First-principles data

We ran a symmetry test for polarity (on r2SCAN+rVV10's structure) on Mg(OH)F (magnesium hydroxyfluoride) [Pnma] and found that its ideal switching field is 0.0 MV/cm.
Measurements on Sb4O6 (solid I) find a formation enthalpy of -1417.1 kJ/mol, or -1.4687 eV/atom (298 K). We ran r2SCAN+rVV10 on Sb2O3 [Pmn21] and found that its formation energy is -1.43 eV/atom.